{"compound": "FePtPdNi", "space_group": "Pmmm", "system": "(001) plane strained biaxially by +3%", "method": "PBE", "D(E) averaged from about 0.2 eV below to about 0.2 eV above E_F [states/eV per atom]": 0.904, "average band velocity magnitude at E_F [10⁵ m/s]": 2.841, "spin polarization near the Fermi level [%]": -58.00, "maximum spin magnetic moment on a single atom [μB]": 3.212, "elastic strain energy [meV/atom]": 16.75, "average in-plane stress (tensile positive) [GPa]": 6.091}
{"compound": "BaCo2As2", "space_group": "I4/mmm", "system": "ε_biax = +4.5% in the (001) plane, all other strains zero", "method": "PBEsol", "D(E) averaged from about 0.2 eV below to about 0.2 eV above E_F [states/eV per atom]": 0.729, "spin polarization near the Fermi level [%]": 28.37, "maximum spin magnetic moment on a single atom [μB]": 0.498, "average in-plane stress (tensile positive) [GPa]": 5.449}